Simulation summary

With r²SCAN+D3(BJ)-ATM, we obtain for a neutral magnesium monovacancy in tetragonal Mg2VRh5B2 [P4/mbm] (40 atoms per supercell, pure elements as reference) (remark: doubtful: it includes the strain energy of another functional's geometry) an energy of formation of 3.05 eV.
With AM05, we obtain for a neutral niobium-on-zinc antisite in tetragonal NbPd6Zn [P4/mmm] (32 atoms per supercell, pure elements as reference) (remark: doubtful: it includes the strain energy of another functional's geometry) an energy of formation of -0.31 eV.
Calculations on a neutral hydrogen interstitial defect in hexagonal CsNiBr3 [P63/mmc] (30 atoms per supercell, pure elements as reference) with GAM (remark: doubtful: it includes the strain energy of another functional's geometry) yield an energy of formation of 0.92 eV.
With DFT (LDA), we obtain for a neutral native selenium interstitial in monoclinic Cd3Hg2Se5 [Cm] (30 atoms per supercell, pure elements as reference) an energy of formation of 1.52 eV.
Calculations on a neutral Pd vacancy in Ti4PdS8 [F-43m] (52-atom cell, from the pure elements) with N12 yield an energy of formation of 0.06 eV.
With hybrid DFT (HSE06), we obtain for a neutral Bi vacancy in Mg4Bi3 [I-43d] (28-atom cell, Bi-rich) (remark: doubtful: it includes the strain energy of another functional's geometry) an energy of formation of 0.03 eV.
Calculations on a neutral W-on-Ta antisite in TaWO4 [Cm] (36-atom cell, from the pure elements) with r²SCAN+D3(BJ) yield an energy of formation of 1.07 eV.
Calculations on a neutral native tellurium interstitial in rhombohedral Sr4Te3 [R-3m] (28-atom cell, Sr-rich growth conditions) with hybrid DFT (HSE06) (remark: doubtful: it includes the strain energy of another functional's geometry) yield an energy of formation of -0.20 eV.